r2SCAN+rVV10 gives the reaction SiC4H11* → C4H9* + SiH* + H* at a full inhibitor layer of butylsilane (bound by SiH3(nBu) → SiC4H11* + ½ H2; 6.1 per nm²) on bare Cu(111) slab (1.48 nm² cell) (remark: a surface atom is also pulled from its site) a dTS(Si–C) of the bond cleaved in the reaction of 2.73 Å, a minimum possible magnitude of the transition state's imaginary frequency of 110 cm^-1 and a ZPVE contribution to the activation energy of 0.00 eV.